compound & symmetry & theory & ΔH_mix relative to SiC (F-43m) and SiGe (F-43m) [meV per atom] \\
\hline
Si4GeC3 & P-43m & RPA@r²SCAN & 414.3 \\